{"compound": "4H-SiC (0001) bearing a single OH on each uppermost Si atom", "system": "ordered monolayer of the aminosilane C16H37NSi (O-H* + R-SiMe2(NMe2) → O-SiMe2R* + HNMe2, R = dodecyl), areal density 3.05 nm⁻², 1-molecule supercell", "method": "rev-vdW-DF2", "remark": "not checked against measurements; on the hexagonally stacked one of this polytype's two terraces; the reference surface relaxed to a lower form", "reaction energy per molecule relative to the uncoated surface and gas-phase molecules (negative = favorable) [eV]": -0.87, "monolayer formation energy per unit area from the uncoated surface and the gas (negative if favourable) [eV/nm²]": -2.6}
{"compound": "pristine Ni(111)", "system": "ordered monolayer of the phosphonic acid C18H39O3P (R-PO(OH)2 → RPO3H* + ½ H2, R = octadecyl), areal density 4.81 nm⁻², 1-molecule supercell", "method": "rev-vdW-DF2", "remark": "not checked against measurements", "reaction energy per molecule relative to the uncoated surface and gas-phase molecules (negative = favorable) [eV]": -2.85, "monolayer formation energy per unit area from the uncoated surface and the gas (negative if favourable) [eV/nm²]": -13.7, "substrate work function before coating [eV]": 5.37}
{"compound": "bare Cu(110)", "system": "ordered monolayer of the amine C4H11N (R-NH2 → RNH2*, R = butyl), 3.72 molecules per nm², 1 per cell", "method": "r2SCAN+rVV10 on rev-vdW-DF2 geometries", "remark": "not checked against measurements; a thicker slab binds a little more weakly", "reaction energy per molecule relative to the uncoated surface and gas-phase molecules (negative = favorable) [eV]": -1.30}
{"compound": "uncoated MgO(100) substrate", "system": "ordered monolayer of the thiol C6H6S (R-SH → RS* + H*, R = phenyl, H* on a surface anion), areal density 3.25 nm⁻², 2-molecule supercell", "method": "rev-vdW-DF2", "remark": "not checked against measurements; protons moved, so the layer isn't quite the equation's product", "reaction energy per molecule relative to the uncoated surface and gas-phase molecules (negative = favorable) [eV]": -0.86, "monolayer formation energy per unit area from the uncoated surface and the gas (negative if favourable) [eV/nm²]": -2.8}
{"compound": "uncoated TiN(100) substrate", "system": "ordered monolayer of the sulfonic acid C4H10O3S (R-SO3H → RSO3* + ½ H2, R = butyl), areal density 4.48 nm⁻², 2-molecule supercell", "method": "r2SCAN+rVV10 on rev-vdW-DF2 geometries", "remark": "not checked against measurements", "reaction energy per molecule relative to the uncoated surface and gas-phase molecules (negative = favorable) [eV]": -3.19, "substrate work function before coating [eV]": 2.79}
{"compound": "bare Al(111)", "system": "ordered monolayer of the carboxylic acid C12H24O3 (R-COOH → RCOO* + ½ H2, R = 11-hydroxyundecyl), 4.84 molecules per nm², 1 per cell", "method": "optB88-vdW on rev-vdW-DF2 geometries", "remark": "not checked against measurements; a thicker slab binds a little more weakly", "reaction energy per molecule relative to the uncoated surface and gas-phase molecules (negative = favorable) [eV]": -3.22}
{"compound": "pristine Au(111)", "system": "ordered monolayer of the alcohol C4H10O (R-OH → RO* + ½ H2, R = butyl), areal density 4.58 nm⁻², 1-molecule supercell", "method": "optB88-vdW on rev-vdW-DF2 geometries", "remark": "not checked against measurements; without the herringbone reconstruction", "reaction energy per molecule relative to the uncoated surface and gas-phase molecules (negative = favorable) [eV]": 0.39}
{"compound": "clean α-Al2O3(1-102) surface", "system": "ordered monolayer of the carboxylic acid C19H38O2 (R-COOH → RCOO* + H*, R = octadecyl, H* on a surface anion), areal density 2.74 nm⁻², 2-molecule supercell", "method": "rev-vdW-DF2", "remark": "not checked against measurements", "reaction energy per molecule relative to the uncoated surface and gas-phase molecules (negative = favorable) [eV]": -4.24, "monolayer formation energy per unit area from the uncoated surface and the gas (negative if favourable) [eV/nm²]": -11.6}
{"compound": "pristine Ir(111)", "system": "ordered monolayer of the amine C10H6F17N (R-NH2 → RNH2*, R = 1H,1H,2H,2H-perfluorodecyl), areal density 2.24 nm⁻², 1-molecule supercell", "method": "r2SCAN+rVV10 on rev-vdW-DF2 geometries", "remark": "not checked against measurements; a thicker slab probably binds a little more strongly", "reaction energy per molecule relative to the uncoated surface and gas-phase molecules (negative = favorable) [eV]": -2.35}
{"compound": "bare Pd(111)", "system": "ordered monolayer of the phosphonic acid C18H39O3P (R-PO(OH)2 → RPO3H* + ½ H2, R = octadecyl), 4.36 molecules per nm², 2 per cell", "method": "BEEF-vdW on rev-vdW-DF2 geometries", "remark": "not checked against measurements; r2SCAN+rVV10's magnetism here may be an artefact; without spin, though the layer may be magnetic", "reaction energy per molecule relative to the uncoated surface and gas-phase molecules (negative = favorable) [eV]": -1.45}
{"compound": "bare rutile GeO2(110)", "system": "ordered monolayer of the carboxylic acid C9H18O2 (R-COOH → RCOO* + H*, R = octyl, H* on a surface anion), 4.2 molecules per nm², 3 per cell", "method": "optB88-vdW on rev-vdW-DF2 geometries", "remark": "not checked against measurements; sensitive to the slab's thickness; protons moved, so the layer isn't quite the equation's product", "reaction energy per molecule relative to the uncoated surface and gas-phase molecules (negative = favorable) [eV]": -2.72}
{"compound": "pristine Ag(111)", "system": "ordered monolayer of the amine C10H6F17N (R-NH2 → RNH2*, R = 1H,1H,2H,2H-perfluorodecyl), areal density 3.47 nm⁻², 1-molecule supercell", "method": "rev-vdW-DF2", "remark": "not checked against measurements", "reaction energy per molecule relative to the uncoated surface and gas-phase molecules (negative = favorable) [eV]": -1.20, "monolayer formation energy per unit area from the uncoated surface and the gas (negative if favourable) [eV/nm²]": -4.2, "substrate work function before coating [eV]": 4.76}